Calculated properties

the gas-phase protolysis Ga(CH3)3 + CH3CH2OH → Ga(CH3CH2O)(CH3)2 + CH4 by transition-state theory with Eckart tunneling on ωB97M-V//ωB97X-D3(BJ) (remark: this method missed its lab check on rates) => log10 of the rate constant in cm³ molecule⁻¹ s⁻¹ (100 °C, high-pressure limit) -19.0, log10 of the rate constant in cm³ molecule⁻¹ s⁻¹ (200 °C, high-pressure limit) -18.1, log10 of the rate constant in cm³ molecule⁻¹ s⁻¹ (300 °C, high-pressure limit) -17.5, log10 of the rate constant in cm³ molecule⁻¹ s⁻¹ (400 °C, high-pressure limit) -17.0
RuCl₄ + N₂H₄ → Ru(NH₂NH)Cl₃ + HCl (gas-phase protonolysis) by transition-state theory with Eckart tunneling on CCSD(T)//ωB97X-D3(BJ) (remark: the same calculation in ωB97M-V missed its lab check on rates; in ωB97M-V at 300 °C it's limited by collisions, so only an upper bound; a ground state's spin is unsure; needs a change of spin, so may be far slower; overstated, as the saddle lies below the reactants; its basis overbinds saddles with such heavy atoms, so the barrier is probably too low) => log10 of the rate constant in cm³ molecule⁻¹ s⁻¹ (100 °C, triplet path, high-pressure limit) -9.4, log10 of the rate constant in cm³ molecule⁻¹ s⁻¹ (200 °C, triplet path, high-pressure limit) -9.3, log10 of the rate constant in cm³ molecule⁻¹ s⁻¹ (300 °C, triplet path, high-pressure limit) -9.3, log10 of the rate constant in cm³ molecule⁻¹ s⁻¹ (400 °C, triplet path, high-pressure limit) -9.3
the gas-phase protolysis Ta(CH3O)(CH3)3Cl + CH3OH → Ta(CH3O)2(CH3)3 + HCl by transition-state theory with Eckart tunneling on r2SCAN-D4//ωB97X-D3(BJ) (remark: the same calculation in ωB97M-V missed its lab check on rates) => log10 of the rate constant in cm³ molecule⁻¹ s⁻¹ (100 °C, high-pressure limit) -15.4, log10 of the rate constant in cm³ molecule⁻¹ s⁻¹ (200 °C, high-pressure limit) -15.2, log10 of the rate constant in cm³ molecule⁻¹ s⁻¹ (300 °C, high-pressure limit) -15.0, log10 of the rate constant in cm³ molecule⁻¹ s⁻¹ (400 °C, high-pressure limit) -14.9
gas-phase reaction MoCp2 + C6H5OH → MoH(OC6H5)Cp2, second reactant: a molecular model of a phenolic hydroxyl; surface modeled: an oxidised carbon mask, or a resist by transition-state theory with Eckart tunneling on ωB97M-V//ωB97X-D3(BJ) (remark: not checked against measurements; needs a change of spin, so may be far slower; another path, which needs no crossing of spins, may set the rate) => log10 of the rate constant in cm³ molecule⁻¹ s⁻¹ (100 °C, singlet path, high-pressure limit) -22.1, log10 of the rate constant in cm³ molecule⁻¹ s⁻¹ (200 °C, singlet path, high-pressure limit) -20.9, log10 of the rate constant in cm³ molecule⁻¹ s⁻¹ (300 °C, singlet path, high-pressure limit) -20.1, log10 of the rate constant in cm³ molecule⁻¹ s⁻¹ (400 °C, singlet path, high-pressure limit) -19.5
the gas-phase addition WOF4 + HF → W(OH)F5 by transition-state theory with Eckart tunneling on PW6B95-D3(BJ)//ωB97X-D3(BJ) (ωB97X-V for some structures) (remark: not checked against measurements; may be far slower at low pressure) => log10 of the rate constant in cm³ molecule⁻¹ s⁻¹ (100 °C, high-pressure limit) -21.8, log10 of the rate constant in cm³ molecule⁻¹ s⁻¹ (200 °C, high-pressure limit) -20.0, log10 of the rate constant in cm³ molecule⁻¹ s⁻¹ (300 °C, high-pressure limit) -18.8, log10 of the rate constant in cm³ molecule⁻¹ s⁻¹ (400 °C, high-pressure limit) -17.9
SiCl₃NH₂ + NH₃ → SiCl₂(NH₂)₂ + HCl (gas-phase protonolysis) by transition-state theory with Eckart tunneling on ωB97M-V//ωB97X-D3(BJ) (remark: this method missed its lab check on rates) => log10 of the rate constant in cm³ molecule⁻¹ s⁻¹ (100 °C, high-pressure limit) -19.3, log10 of the rate constant in cm³ molecule⁻¹ s⁻¹ (200 °C, high-pressure limit) -18.2, log10 of the rate constant in cm³ molecule⁻¹ s⁻¹ (300 °C, high-pressure limit) -17.5, log10 of the rate constant in cm³ molecule⁻¹ s⁻¹ (400 °C, high-pressure limit) -17.0
SnCl₃F + HF → SnCl₂F₂ + HCl (gas-phase protonolysis) by transition-state theory with Eckart tunneling on CCSD(T)//ωB97X-D3(BJ) (remark: the same calculation in ωB97M-V missed its lab check on rates; its basis overbinds saddles with such heavy atoms, so the barrier is probably too low) => log10 of the rate constant in cm³ molecule⁻¹ s⁻¹ (100 °C, high-pressure limit) -22.1, log10 of the rate constant in cm³ molecule⁻¹ s⁻¹ (200 °C, high-pressure limit) -20.2, log10 of the rate constant in cm³ molecule⁻¹ s⁻¹ (300 °C, high-pressure limit) -19.0, log10 of the rate constant in cm³ molecule⁻¹ s⁻¹ (400 °C, high-pressure limit) -18.1
gas-phase reaction Cu[MeC(NMe)2] + CH₃ → Cu(CH₃NC(CH₂)NCH₃) + CH₄, Me-amd: N,N'-dimethylacetamidinate by transition-state theory with Eckart tunneling on r2SCAN-D4//ωB97X-D3(BJ) (remark: not checked against measurements) => log10 of the rate constant in cm³ molecule⁻¹ s⁻¹ (100 °C, high-pressure limit) -16.2, log10 of the rate constant in cm³ molecule⁻¹ s⁻¹ (200 °C, high-pressure limit) -15.6, log10 of the rate constant in cm³ molecule⁻¹ s⁻¹ (300 °C, high-pressure limit) -15.2, log10 of the rate constant in cm³ molecule⁻¹ s⁻¹ (400 °C, high-pressure limit) -14.9
gas-phase abstraction reaction of Sn(CH₃)₄ with OH to give Sn(CH₂)(CH₃)₃ and H₂O by transition-state theory with Eckart tunneling on PW6B95-D3(BJ)//ωB97X-D3(BJ) => log10 of the rate constant in cm³ molecule⁻¹ s⁻¹ (100 °C, high-pressure limit) -10.6, log10 of the rate constant in cm³ molecule⁻¹ s⁻¹ (200 °C, high-pressure limit) -10.9, log10 of the rate constant in cm³ molecule⁻¹ s⁻¹ (300 °C, high-pressure limit) -11.0, log10 of the rate constant in cm³ molecule⁻¹ s⁻¹ (400 °C, high-pressure limit) -11.1
Mo(OH)₂Cl₃ + H₂O → Mo(OH)₃Cl₂ + HCl (gas-phase protonolysis) by transition-state theory with Eckart tunneling on PBE0-D3(BJ)//ωB97X-D3(BJ) (remark: the same calculation in ωB97M-V missed its lab check on rates) => log10 of the rate constant in cm³ molecule⁻¹ s⁻¹ (100 °C, high-pressure limit) -15.6, log10 of the rate constant in cm³ molecule⁻¹ s⁻¹ (200 °C, high-pressure limit) -15.3, log10 of the rate constant in cm³ molecule⁻¹ s⁻¹ (300 °C, high-pressure limit) -15.0, log10 of the rate constant in cm³ molecule⁻¹ s⁻¹ (400 °C, high-pressure limit) -14.8
gas-phase protolysis Hf(N(CH₃)₂)4 + CH₃OH → Hf(N(CH₃)₂)3(CH₃O) + HN(CH₃)₂ by transition-state theory with Eckart tunneling on r2SCAN-D4//ωB97X-D3(BJ) (remark: the same calculation in ωB97M-V missed its lab check on rates; overstated, as the saddle lies below the reactants) => log10 of the rate constant in cm³ molecule⁻¹ s⁻¹ (100 °C, high-pressure limit) -9.6, log10 of the rate constant in cm³ molecule⁻¹ s⁻¹ (200 °C, high-pressure limit) -10.4, log10 of the rate constant in cm³ molecule⁻¹ s⁻¹ (300 °C, high-pressure limit) -11.1, log10 of the rate constant in cm³ molecule⁻¹ s⁻¹ (400 °C, high-pressure limit) -11.6
the gas-phase protolysis Al(CH3)ClI + HI → AlClI2 + CH4 by transition-state theory with Eckart tunneling on PW6B95-D3(BJ)//ωB97X-D3(BJ) (remark: the same calculation in ωB97M-V missed its lab check on rates) => log10 of the rate constant in cm³ molecule⁻¹ s⁻¹ (100 °C, high-pressure limit) -16.7, log10 of the rate constant in cm³ molecule⁻¹ s⁻¹ (200 °C, high-pressure limit) -16.2, log10 of the rate constant in cm³ molecule⁻¹ s⁻¹ (300 °C, high-pressure limit) -15.8, log10 of the rate constant in cm³ molecule⁻¹ s⁻¹ (400 °C, high-pressure limit) -15.4
gas-phase abstraction Rh(MeCp)(chd) + Cl → Rh(cyclo[C(CH2)CHCHCHCH])(chd) + HCl, chd: 1,3-cyclohexadiene by transition-state theory with Eckart tunneling on r2SCAN-D4//ωB97X-D3(BJ) (remark: not checked against measurements; in ωB97M-V at 300 °C it's limited by collisions, so only an upper bound; a lower saddle may exist; overstated, as the saddle lies below the reactants; the pair may be trapped as a complex) => log10 of the rate constant in cm³ molecule⁻¹ s⁻¹ (100 °C, high-pressure limit) -9.4, log10 of the rate constant in cm³ molecule⁻¹ s⁻¹ (200 °C, high-pressure limit) -9.4, log10 of the rate constant in cm³ molecule⁻¹ s⁻¹ (300 °C, high-pressure limit) -9.3, log10 of the rate constant in cm³ molecule⁻¹ s⁻¹ (400 °C, high-pressure limit) -9.3
the gas-phase ligand exchange TaH(CH3O)4 + SiH4 → TaH2(CH3O)3 + SiH3OCH3 by transition-state theory with Eckart tunneling on PBE0-D3(BJ)//ωB97X-D3(BJ) (remark: not checked against measurements) => log10 of the rate constant in cm³ molecule⁻¹ s⁻¹ (100 °C, high-pressure limit) -19.1, log10 of the rate constant in cm³ molecule⁻¹ s⁻¹ (200 °C, high-pressure limit) -18.0, log10 of the rate constant in cm³ molecule⁻¹ s⁻¹ (300 °C, high-pressure limit) -17.3, log10 of the rate constant in cm³ molecule⁻¹ s⁻¹ (400 °C, high-pressure limit) -16.7
the gas-phase oxygen transfer RuH2(PF3)3 + N2O → RuH2(O)(PF3)3 + N2 by transition-state theory with Eckart tunneling on PBE0-D3(BJ)//ωB97X-D3(BJ) (remark: the same calculation in ωB97M-V missed its lab check on rates; needs a change of spin, so may be far slower; a far lower saddle may exist) => log10 of the rate constant in cm³ molecule⁻¹ s⁻¹ (100 °C, singlet path, high-pressure limit) -33.2, log10 of the rate constant in cm³ molecule⁻¹ s⁻¹ (200 °C, singlet path, high-pressure limit) -29.0, log10 of the rate constant in cm³ molecule⁻¹ s⁻¹ (300 °C, singlet path, high-pressure limit) -26.1, log10 of the rate constant in cm³ molecule⁻¹ s⁻¹ (400 °C, singlet path, high-pressure limit) -24.1
ligand redistribution ZrF₄(g) + SiH₂Cl₂(g) → ZrHF₃(g) + SiHCl₂F(g) by transition-state theory with Eckart tunneling on CCSD(T)//ωB97X-D3(BJ) (remark: not checked against measurements; its basis overbinds saddles with such heavy atoms, so the barrier is probably too low) => log10 of the rate constant in cm³ molecule⁻¹ s⁻¹ (100 °C, high-pressure limit) -24.5, log10 of the rate constant in cm³ molecule⁻¹ s⁻¹ (200 °C, high-pressure limit) -22.4, log10 of the rate constant in cm³ molecule⁻¹ s⁻¹ (300 °C, high-pressure limit) -21.1, log10 of the rate constant in cm³ molecule⁻¹ s⁻¹ (400 °C, high-pressure limit) -20.1
ZrCl₄ + CH₃CH₂OH → Zr(CH₃CH₂O)Cl₃ + HCl (gas-phase protonolysis) by transition-state theory with Eckart tunneling on CCSD(T)//ωB97X-D3(BJ) (remark: the same calculation in ωB97M-V missed its lab check on rates; its basis overbinds saddles with such heavy atoms, so the barrier is probably too low) => log10 of the rate constant in cm³ molecule⁻¹ s⁻¹ (100 °C, high-pressure limit) -13.6, log10 of the rate constant in cm³ molecule⁻¹ s⁻¹ (200 °C, high-pressure limit) -13.7, log10 of the rate constant in cm³ molecule⁻¹ s⁻¹ (300 °C, high-pressure limit) -13.7, log10 of the rate constant in cm³ molecule⁻¹ s⁻¹ (400 °C, high-pressure limit) -13.7
gas-phase reaction Si(CH3)3(NHSi(CH3)3) + SiCl(OSiH3)3 → SiCl(CH3)3 + Si(CH3)3(NHSi(OSiH3)3), second reactant: a molecular model of a chloride; surface modeled: silica by transition-state theory with Eckart tunneling on PBE0-D3(BJ)//ωB97X-D3(BJ) (remark: not checked against measurements; part of the path wasn't followed, so the barrier may be higher) => log10 of the rate constant in cm³ molecule⁻¹ s⁻¹ (100 °C, high-pressure limit) -29.6, log10 of the rate constant in cm³ molecule⁻¹ s⁻¹ (200 °C, high-pressure limit) -27.3, log10 of the rate constant in cm³ molecule⁻¹ s⁻¹ (300 °C, high-pressure limit) -25.7, log10 of the rate constant in cm³ molecule⁻¹ s⁻¹ (400 °C, high-pressure limit) -24.6
the gas-phase protolysis RhCp(CO)2 + CH3C(O)OH → Rh(CH3C(O)O)(CO)2 + CpH by transition-state theory with Eckart tunneling on r2SCAN-D4//ωB97X-D3(BJ) (remark: the same calculation in ωB97M-V missed its lab check on rates; part of the path wasn't followed, so the barrier may be higher) => log10 of the rate constant in cm³ molecule⁻¹ s⁻¹ (100 °C, high-pressure limit) -24.2, log10 of the rate constant in cm³ molecule⁻¹ s⁻¹ (200 °C, high-pressure limit) -22.4, log10 of the rate constant in cm³ molecule⁻¹ s⁻¹ (300 °C, high-pressure limit) -21.2, log10 of the rate constant in cm³ molecule⁻¹ s⁻¹ (400 °C, high-pressure limit) -20.2
ligand redistribution RuHCl(CO)₃(g) + SiH₄(g) → RuH₂(CO)₃(g) + SiH₃Cl(g) by transition-state theory with Eckart tunneling on ωB97M-V//ωB97X-D3(BJ) (remark: not checked against measurements; overstated, as the saddle lies below the reactants) => log10 of the rate constant in cm³ molecule⁻¹ s⁻¹ (100 °C, high-pressure limit) -14.8, log10 of the rate constant in cm³ molecule⁻¹ s⁻¹ (200 °C, high-pressure limit) -14.6, log10 of the rate constant in cm³ molecule⁻¹ s⁻¹ (300 °C, high-pressure limit) -14.4, log10 of the rate constant in cm³ molecule⁻¹ s⁻¹ (400 °C, high-pressure limit) -14.3
W(CH₃)₆ + HCl → W(CH₃)₅Cl + CH₄ (gas-phase protonolysis) by transition-state theory with Eckart tunneling on r2SCAN-D4//ωB97X-D3(BJ) (remark: the same calculation in ωB97M-V missed its lab check on rates) => log10 of the rate constant in cm³ molecule⁻¹ s⁻¹ (100 °C, high-pressure limit) -17.9, log10 of the rate constant in cm³ molecule⁻¹ s⁻¹ (200 °C, high-pressure limit) -17.1, log10 of the rate constant in cm³ molecule⁻¹ s⁻¹ (300 °C, high-pressure limit) -16.5, log10 of the rate constant in cm³ molecule⁻¹ s⁻¹ (400 °C, high-pressure limit) -16.1
insertion reaction VCl₄ + SiF₂ → V(SiClF₂)Cl₃ in the gas phase by transition-state theory with Eckart tunneling on PBE0-D3(BJ)//ωB97X-D3(BJ) (remark: the same calculation in ωB97M-V missed its lab check on rates; overstated, as the saddle lies below the reactants; may be far slower at low pressure) => log10 of the rate constant in cm³ molecule⁻¹ s⁻¹ (100 °C, high-pressure limit) -12.7, log10 of the rate constant in cm³ molecule⁻¹ s⁻¹ (200 °C, high-pressure limit) -12.9, log10 of the rate constant in cm³ molecule⁻¹ s⁻¹ (300 °C, high-pressure limit) -13.0, log10 of the rate constant in cm³ molecule⁻¹ s⁻¹ (400 °C, high-pressure limit) -13.1
Si(OCH₃)₄ + HCOOH → Si(OCH₃)₃(OCHO) + CH₃OH (gas-phase protonolysis) by transition-state theory with Eckart tunneling on r2SCAN-D4//ωB97X-D3(BJ) (remark: the same calculation in ωB97M-V missed its lab check on rates) => log10 of the rate constant in cm³ molecule⁻¹ s⁻¹ (100 °C, high-pressure limit) -20.6, log10 of the rate constant in cm³ molecule⁻¹ s⁻¹ (200 °C, high-pressure limit) -19.6, log10 of the rate constant in cm³ molecule⁻¹ s⁻¹ (300 °C, high-pressure limit) -18.9, log10 of the rate constant in cm³ molecule⁻¹ s⁻¹ (400 °C, high-pressure limit) -18.3
ligand redistribution SiCl₂(CH₂CH₃)₂(g) + Zn(C₂H₅)₂(g) → SiCl(CH₂CH₃)₃(g) + Zn(C₂H₅)Cl(g) by transition-state theory with Eckart tunneling on ωB97M-V//ωB97X-D3(BJ) (remark: not checked against measurements) => log10 of the rate constant in cm³ molecule⁻¹ s⁻¹ (100 °C, high-pressure limit) -32.2, log10 of the rate constant in cm³ molecule⁻¹ s⁻¹ (200 °C, high-pressure limit) -28.8, log10 of the rate constant in cm³ molecule⁻¹ s⁻¹ (300 °C, high-pressure limit) -26.6, log10 of the rate constant in cm³ molecule⁻¹ s⁻¹ (400 °C, high-pressure limit) -25.0